Simulation summary

CaZnGe2N4 [I-4] by DFT (r2SCAN) -> computed band gap 2.12 eV
vanadium chromium carbide (VCrC2) [R-3m, #166] by DFT (r2SCAN) -> computed band gap 0.00 eV
copper indium titanium sulfide (CuInTiS3) [Cmcm, #63] by r²SCAN+rVV10 -> computed band gap 0.00 eV
titanium tantalum niobium oxide (Ti4TaNbO13) [P2/m, #10] by hybrid DFT (HSE06) -> computed band gap 3.60 eV
CsPt2Se3 [R-3m] by hybrid DFT (HSE06) -> computed band gap 1.76 eV
InSiSe3 [P-31m] by HSE06+D3 -> computed band gap 1.64 eV
PbP2N4 [Pna2_1, #33] by hybrid DFT (HSE06) -> computed band gap 4.03 eV
CsLa2CuTeSe3 [Cmcm, #63] by hybrid DFT (HSE06) -> computed band gap 1.93 eV